DFT results

mBEEF predicts that Al3 Au1 Si2 Y3(101̄0) (space group P6̄2m) (17.9 Å film) has a density of states within about 0.2 eV of the Fermi level of 0.397 states/eV per atom.

LDA gives the (010) surface of NiCo2Se4 (space group C2/m) (8.9 Å film) a density of states within about 0.2 eV of the Fermi level of 0.732 states/eV per atom.

BEEF-vdW predicts that Ag1 Cu5 (space group P4/mmm) has a density of states within about 0.2 eV of the Fermi level of 0.290 states/eV per atom.

r2SCAN+SOC predicts that the (101) surface of LaSc5Zn4 (space group P4/mmm) (13.1 Å film) has a density of states within about 0.2 eV of the Fermi level of 1.036 states/eV per atom.